First-principles data

At the LAK + Landauer transport level, the (11-24)[1-100] symmetric tilt grain boundary in hcp Ru (remark: the same calculation in r2SCAN missed its lab check) shows a Sharvin-corrected specific resistance of 0.747 fΩ m², a mean reflection coefficient for electrons of 56.9 % and a ballistic Landauer conductance per unit area of 0.7618 ×10¹⁵ S/m².
At the r²SCAN + Landauer transport level, the fcc Cu(111) / L12 Al3Zr(111) junction (listed from the bottom up, matched at 16:3 surface cells, strained by up to 0.5%, each crystal's close-packed rows turned from the last one's by 30°) (remark: this method missed its lab check on sharp joins of pure metals; an idealized interface) shows a Sharvin-corrected specific resistance of 1.38 fΩ m², an electron reflection coefficient R (mean), bottom Cu side incidence of 63.6 %, a mean reflection probability, electrons incident from upper Al₃Zr of 47.8 % and a ballistic Landauer conductance per unit area of 0.4047 ×10¹⁵ S/m².
According to LAK + Landauer transport, the superlattice intrinsic stacking fault on (1 1 1) with displacement vector 1/3[-1 -1 2] in L12 Al3Sc (remark: the same calculation in r2SCAN missed its lab check on pure metals' clean boundaries) has a Sharvin-corrected specific resistance of 0.626 fΩ m², a mean reflection coefficient for electrons of 25.4 % and a ballistic Landauer conductance per unit area of 0.4058 ×10¹⁵ S/m².
At the LAK + Landauer transport level, the CsCl-type RhAl(110) / 3.2 O atoms per nm² / CsCl-type RhAl(110) junction (listed from the bottom up, close-packed rows parallel) (remark: the same calculation in r2SCAN missed its lab check on sharp joins of pure metals; an idealized interface) shows a Sharvin-corrected specific resistance of 3.51 fΩ m², a mean reflection coefficient for electrons of 58.6 % and a ballistic Landauer conductance per unit area of 0.1669 ×10¹⁵ S/m².
At the r²SCAN + Landauer transport level, the fcc Ir(111) / 1 atomic plane of hcp Ru(0001) / fcc Ir(111) junction (listed from the bottom up, strained by up to 0.4%, close-packed rows parallel, the two leads twinned) (remark: this method missed its lab check on sharp joins of pure metals; an idealized interface) shows a Sharvin-corrected specific resistance of 0.208 fΩ m², a mean reflection coefficient for electrons of 28.4 % and a ballistic Landauer conductance per unit area of 1.363 ×10¹⁵ S/m².
At the r²SCAN + Landauer transport level, the Σ3 (55-4)/(-1-18)[1-10] asymmetric tilt grain boundary in fcc Cu (remark: this method missed its lab check) shows a Sharvin-corrected specific resistance of 0.118 fΩ m², a mean electron reflection probability for incidence from the (554̄) grain of 11.5 %, a mean electron reflection probability for incidence from the (1̄1̄8) grain of 11.9 % and a ballistic Landauer conductance per unit area of 0.9882 ×10¹⁵ S/m².
According to PBEsol + SOC + Landauer transport, the Σ9 (110) twist grain boundary in fcc Ir (remark: the same calculation in r2SCAN missed its lab check) has a Sharvin-corrected specific resistance of 0.591 fΩ m², a mean reflection coefficient for electrons of 53.2 % and a ballistic Landauer conductance per unit area of 0.9001 ×10¹⁵ S/m².
At the PBEsol + Landauer transport level, the bcc W(110) / 1 atomic plane of hcp Ti(0001) / bcc W(110) junction (listed from the bottom up, matched at 15:14:15 surface cells, strained by up to 1.3%, close-packed rows parallel) (remark: the same calculation in r2SCAN missed its lab check on sharp joins of pure metals; an idealized interface; a layer is distorted or partly rebuilt; its magnetic state is unsure) shows a Sharvin-corrected specific resistance of 1.05 fΩ m², a mean reflection coefficient for electrons of 48.3 % and a ballistic Landauer conductance per unit area of 0.4606 ×10¹⁵ S/m².
At the LAK + Landauer transport level, the fcc Ir(111) / Os2Al3-type Ru2Al3(110) junction (listed from the bottom up, matched at 15:3 surface cells, strained by up to 2.1%, each crystal's close-packed rows turned from the last one's by 25°) (remark: the same calculation in r2SCAN missed its lab check on sharp joins of pure metals; an idealized interface) shows a Sharvin-corrected specific resistance of 2.28 fΩ m², an electron reflection coefficient R (mean), bottom Ir side incidence of 84.9 %, a mean reflection probability, electrons incident from upper Ru₂Al₃ of 44.5 % and a ballistic Landauer conductance per unit area of 0.2833 ×10¹⁵ S/m².
According to r²SCAN + Landauer transport, the Ru/a-Ti₃SiN₄/Ru junction with an approximately 10 Å film of melt-quenched Ti₃SiN₄ between hcp Ru(0001) slabs (mean of 3 small samples, listed from the bottom up, close-packed rows parallel) (remark: this method missed its lab check on sharp joins of pure metals; a learned potential made the glass) has a Sharvin-corrected specific resistance of 6.55 fΩ m².
At the PBEsol + Landauer transport level, the Σ33 (225)[1-10] symmetric tilt grain boundary in bcc Ta (remark: the same calculation in r2SCAN missed its lab check; may depend on the cell's size) shows a Sharvin-corrected specific resistance of 0.649 fΩ m², a mean reflection coefficient for electrons of 53.6 % and a ballistic Landauer conductance per unit area of 0.8263 ×10¹⁵ S/m².
At the r²SCAN + Landauer transport level, the asymmetric 52.2° grain boundary (3 -4 0)/(2 -11 10) (Σ75) in CsCl-type RuAl (remark: this method missed its lab check on pure metals' clean boundaries) shows a Sharvin-corrected specific resistance of 1.34 fΩ m², a mean electron reflection probability for incidence from the (3 4̄ 0) grain of 64.5 %, a mean electron reflection probability for incidence from the (2 1̄1 10) grain of 64.6 % and a ballistic Landauer conductance per unit area of 0.4818 ×10¹⁵ S/m².